First-principles data

Compound; Symmetry; System; Functional; Remark; Result
Co; Fm-3m, No. 225; F adatom on the (111) surface, unreconstructed vicinal (332) surface, close-packed B-type steps (triangular microfacet), terrace width 11.3 Å, one F atom per 7.3 Å of step length; RPBE on rescaled PBEsol geometries; the same calculation in r2SCAN+rVV10 missed its lab check; "E_terrace − E_step (total energies at the most stable site of each kind, positive if the step is preferred) 0.56 eV; change in step energy per unit length on moving F from the terrace to the step -75 meV/Å; log10 of the step-to-terrace site occupancy ratio (most stable site of each, dilute Boltzmann estimate at 25 °C) 9.5; log10 of the step-to-terrace site occupancy ratio (most stable site of each, dilute Boltzmann estimate at 200 °C) 6.0; log10 of the step-to-terrace site occupancy ratio (most stable site of each, dilute Boltzmann estimate at 400 °C) 4.2"
Rh; Fm-3m, No. 225; solute element Al at the (111)-oriented free surface, unreconstructed vicinal (332) surface, close-packed B-type steps (triangular microfacet), terrace width 12.3 Å, one Al atom per 8.0 Å of step length; RPBE on rescaled PBEsol geometries; the same calculation in r2SCAN+rVV10 missed its lab check; "E_terrace − E_step (total energies at the most stable site of each kind, positive if the step is preferred) 0.10 eV; change in step energy per unit length on moving Al from the terrace to the step -13 meV/Å; log10 of the step-to-terrace site occupancy ratio (most stable site of each, dilute Boltzmann estimate at 25 °C) 1.8; log10 of the step-to-terrace site occupancy ratio (most stable site of each, dilute Boltzmann estimate at 200 °C) 1.1; log10 of the step-to-terrace site occupancy ratio (most stable site of each, dilute Boltzmann estimate at 400 °C) 0.8"
Ir; Fm-3m, No. 225; solute element In at the (111)-oriented free surface, unreconstructed vicinal (332) surface, close-packed B-type steps (triangular microfacet), terrace width 12.5 Å, one In atom per 8.1 Å of step length; r²SCAN+rVV10 on rescaled PBEsol geometries; this method missed its lab check; "E_terrace − E_step (total energies at the most stable site of each kind, positive if the step is preferred) 0.62 eV; change in step energy per unit length on moving In from the terrace to the step -76 meV/Å; log10 of the step-to-terrace site occupancy ratio (most stable site of each, dilute Boltzmann estimate at 25 °C) 10.5; log10 of the step-to-terrace site occupancy ratio (most stable site of each, dilute Boltzmann estimate at 200 °C) 6.6; log10 of the step-to-terrace site occupancy ratio (most stable site of each, dilute Boltzmann estimate at 400 °C) 4.6"